Calculations on alpha-quartz GeO2 (P3221) (-2% biaxial strain in the (10-10) plane) with PBE (remark: doubtful) yield a hole eff. mass (directional harmonic avg.) of 5.210 m0.

With PBE, we obtain for InBi (P4/nmm, no. 129) a bulk modulus K of 31 GPa.

With PBEsol, we obtain for CaPbHf2O6 (P4mm) an average volume per atom of 13.8 A^3/atom.

With PBEsol, we obtain for HfGe2SiO8 (Cmmm, no. 65) (+3.6% uniaxial strain along [010]) an effective mass of electrons of 0.31 m0.

Calculations on PdPt2NiSi2 (R-3m, no. 166) with LDA yield a DOS within ~0.2 eV of E_F of 0.483 states/eV per atom.

Calculations on Al3B5N8 (C2, no. 5) with BLYP (remark: doubtful: it includes the strain energy of another functional's geometry) yield a formation enthalpy of -1.31 eV/atom.

With PBEsol, we obtain for SrAg2ZrSn2 (R3m, no. 160) (+1.6% biaxial strain in the (0001) plane) a DOS within ~0.2 eV of E_F of 0.198 states/eV per atom, an elastic strain energy of 4.837 meV atom⁻¹ and a half-trace of the in-plane stress tensor (compression negative) of 1.913 GPa.

With MACE-MPA-0+D3(BJ) (machine-learned potential), we obtain for YSc2N3 (C2/m, no. 12) a min. optical phonon freq. at Γ (imag. as negative) of 173.8 cm⁻¹.